Computed values

With DFT-r2SCAN, we obtain for SrPd2In (P63/mmc) (+1% uniaxial strain along [11-20], other dimensions held) (remark: without LO-TO splitting) a highest phonon wavenumber at q = 0 (without LO–TO splitting) of 181 1/cm. Calculations on KInGe (P-6m2) with DFT-r2SCAN yield a calculated E_gap of 0.00 eV.